Simulation summary

Formula; Space group; Theory; Result
Ti2Mn3Co; R-3m; r2SCAN; energy above hull (E_hull) 34 meV per atom
VMnAl; P3m1; r2SCAN; energy above hull (E_hull) 41 meV per atom
Ti4V2Al3C3; C2/c; r2SCAN; energy above hull (E_hull) 2 meV per atom
monoclinic NaLi3Pa2S6; C2/m; r2SCAN; energy above hull (E_hull) 45 meV per atom
NaSr2MnH6; Fm-3m; r2SCAN; energy above hull (E_hull) 60 meV per atom
Sc3Bi2Te; C2/m; r2SCAN+rVV10; energy above hull (E_hull) 20 meV per atom
orthorhombic ZnIn14Ga; Cmmm; r2SCAN; energy above hull (E_hull) 58 meV per atom
Ba2AgNpSe5; Cmc21; r2SCAN+rVV10; energy above hull (E_hull) 43 meV per atom
tetragonal Sr2TiTaO6; P4/mmm; r2SCAN+U; energy above hull (E_hull) 26 meV per atom
tetragonal Ca5P3; I4/mcm; r2SCAN+rVV10; "energy above hull (E_hull) 53 meV per atom; cohesive energy 3.94 eV atom⁻¹; density ρ 2.47 g cm⁻³"
monoclinic Bi5Ge2O12; C2/m; r2SCAN; "energy above hull (E_hull) 85 meV per atom; cohesive energy 4.19 eV atom⁻¹; ΔE_f with SOC -1.256 eV atom⁻¹"
monoclinic La2Y3N4; C2/m; r2SCAN; "energy above hull (E_hull) 92 meV per atom; cohesive energy 5.94 eV atom⁻¹; density of states at the Fermi level 0.21 per eV per atom; band-structure Sommerfeld coefficient γ_band 4.41 mJ/(mol K²); density ρ 6.18 g cm⁻³"
triclinic K3NpZr2Te6; P-1; r2SCAN+rVV10; energy above hull (E_hull) 24 meV per atom
orthorhombic Cr6RuRh5; Immm; r2SCAN; energy above hull (E_hull) 42 meV per atom
tetragonal In5Ga2; P4/mbm; r2SCAN; energy above hull (E_hull) 81 meV per atom
monoclinic Bi2MnTeO8; C2/m; r2SCAN+U; "energy above hull (E_hull) 151 meV per atom; density of states at the Fermi level 0.13 per eV per atom; band-structure Sommerfeld coefficient γ_band 3.6 mJ/(mol K²); density ρ 7.40 g cm⁻³; ΔE_f with SOC -1.237 eV atom⁻¹"
tetragonal In5SnBi; P4/mmm; r2SCAN; energy above hull (E_hull) 99 meV per atom
trigonal Pu3SeI7; P3m1; r2SCAN+rVV10; energy above hull (E_hull) 45 meV per atom
tetragonal ordered Rb0.5Na0.5N2; I41/amd; r2SCAN; energy above hull (E_hull) 25 meV per atom
orthorhombic La6SiP4; Cmcm; r2SCAN+rVV10; "energy above hull (E_hull) 2 meV per atom; density of states at the Fermi level 0.32 per eV per atom; band-structure Sommerfeld coefficient γ_band 8.4 mJ/(mol K²)"
ZrTi2Mn9; C2/m; r2SCAN; energy above hull (E_hull) 68 meV per atom
rhombohedral PbSb2Po4; R-3m; r2SCAN+rVV10; "energy above hull (E_hull) 7 meV per atom; ΔE_f with SOC -0.046 eV atom⁻¹"
rhombohedral TlIrF6; R-3m; r2SCAN; energy above hull (E_hull) 7 meV per atom
orthorhombic ZnBiP14; Pnma; r2SCAN; energy above hull (E_hull) 46 meV per atom